r²SCAN+rVV10 predicts that 1T-SiTe2 (#164) has a ΔHf of 0.04 eV per atom.